Calculated properties

Compound	Space group	System	Method	Remark	Result
Nb2SnS6	P-3m1, #164	-	HSE06	-	computed VBM–CBM gap 0.00 eV
Cd3Mg3S2Se4	P3m1	-	AM05	-	mh* (harmonic average over directions) 0.457 mₑ
FePdPt2	P4/mmm	+0.75% uniaxial strain along [110]	PBEsol	-	net magnetic moment μ 1.06 μB per atom
ScSeCl	Pmmn, #59	-	HSE06+D3	-	computed smallest direct gap 2.443 eV
Tl2PbCl6	P-3m1, #164	-	HSE06	-	ΔEf -0.90 eV/atom
ordered PbSi0.25Ge0.75	Pmm2, #25	-	rSCAN	-	DOS within ~0.2 eV of EF 0.446 states/eV per atom
ordered Cs0.5Rb1.5Te	P-4m2, #115	-	SevenNet-l3i5 (machine-learned potential)	-	VRH shear modulus G 4.70 GPa; VRH-averaged elastic modulus E 12.37 GPa; elastic stiffness c11 17.26 GPa; elastic stiffness c12 8.45 GPa; elastic stiffness c13 7.59 GPa; elastic stiffness c33 18.21 GPa
ordered Rb0.5K0.5AsF4	C2, #5	-	r2SCAN	without LO-TO splitting	highest-frequency Γ mode without LO–TO splitting 650 cm-1
PtAg3	Pm-3m, #221	-	r2SCAN	-	ΔEf -0.02 eV/atom
ordered In0.875Al0.125As	F-43m, #216	-	M06-HF	-	computed VBM–CBM gap 5.14 eV
Zr3Te2	I4/mmm	-	HSE06+D3(BJ)	-	DOS within ~0.2 eV of EF 0.327 states/eV per atom
CaBeZn2S4	P3m1, #156	-	PET-OMat-S (machine-learned potential)	-	wavenumber of the lowest-lying optical phonon at the Brillouin zone centre (negative if imaginary) 24.88 cm-1
Ba3MoO6	C2/m, #12	ε_biax = +2% in the (010) plane	r2SCAN	-	wavenumber of the lowest-lying optical phonon at the Brillouin zone centre (negative if imaginary) 65.93 cm-1; average high-frequency dielectric constant 4.434; zero-frequency electronic refractive index (directional average) 2.106
Fe2Co3Ge	P-3m1	-	PBEsol	-	elastic stiffness c13 125.9 GPa; elastic stiffness c33 380.7 GPa; elastic stiffness c44 74.02 GPa; highest spin magnetic moment among all atomic sites 2.771 μ_B; Poisson's ratio (Hill) 0.315; polycrystalline longitudinal elastic wave velocity vl 6.018 km/s
Rb2ZrCl2Br4	C2/m	-	r2SCAN	without LO-TO splitting	highest-frequency Γ mode without LO–TO splitting 305 cm-1
MoPt2Cu	Pmmm, #47	-	PBEsol	-	average volume per atom 14.1 Å3/atom
PbCd2SeTe2	Cm, #8	uniaxial strain ε = -0.75% along [010]	PBEsol	-	wavenumber of the lowest-lying optical phonon at the Brillouin zone centre (negative if imaginary) 20.14 cm-1; average high-frequency dielectric constant 8.678; zero-frequency electronic refractive index (directional average) 2.946
MgScB4	Pmmm	1 + 1 superlattice	r2SCAN	-	average volume per atom 9.8 Å3/atom
MgZnGeSeS3	P1, #1	-	PBEsol	-	ΔEf -0.74 eV/atom
ordered Sc0.25Ga0.5Al0.25N	P-4m2, #115	-	PBEsol on HSE06 bands + spin-orbit coupling	-	directionally averaged electron mobility at 300 K 732.2 cm2/V·s; μn (⊥ c, T = 300 K) 810.2 cm2/V·s; mobility of electrons parallel to the c axis at T = 300 K 576.2 cm2/V·s; average electron mobility in the strained plane at 300 K 693.2 cm2/V·s; electron mobility μ⊥ (perpendicular to the strained plane, T = 300 K) 810.2 cm2/V·s; directionally averaged hole mobility at 300 K 82.83 cm2/V·s
HfPtNiAl	F-43m, #216	-	r2SCAN	-	computed VBM–CBM gap 0.00 eV
Li2RuIn	F-43m	-	WC	-	DOS within ~0.2 eV of EF 0.540 states/eV per atom; Fermi velocity averaged over the Fermi surface 4.225 10⁵ m/s
Na2AuH5	I4mm, #107	-	PBEsol	-	wavenumber of the lowest-lying optical phonon at the Brillouin zone centre (negative if imaginary) 109.8 cm-1; average high-frequency dielectric constant 4.405; zero-frequency electronic refractive index (directional average) 2.099; linear birefringence (e-ray index minus o-ray index) 0.259
ordered MgSe0.5Te0.5	P3m1, #156	external pressure of 4.5 GPa	SCAN	-	average volume per atom 27.1 Å3/atom
MgRuO4	Pnc2	+0.8% biaxial strain in the (001) plane	SCAN	-	DOS within ~0.4 eV of EF 0.621 states/eV per atom
CuPO2	I-42d	-	optB88-vdW	-	average volume per atom 12.1 Å3/atom
Al4N2AsSb	Pmm2	-	PBEsol	without LO-TO splitting	highest-frequency Γ mode without LO–TO splitting 656 cm-1
Mg2Hg2ZnS5	R3m	-2.25% biaxial strain in the (11-20) plane, other dimensions held	PBEsol	without LO-TO splitting	highest-frequency Γ mode without LO–TO splitting 406 cm-1
Y3ZnHgIn	I4/mmm, #139	-	HSE06	-	computed VBM–CBM gap 0.00 eV
MoAl	Pmma	-	LDA	-	computed VBM–CBM gap 0.00 eV
Sc2AuGa3	P3m1, #156	-	PBEsol	-	bulk modulus B 98 GPa
Zr3SSeTe4	P3m1, #156	ε_biax = -2% in the (0001) plane	r2SCAN+rVV10	-	relative change in the (0001) interplanar spacing 1.188 %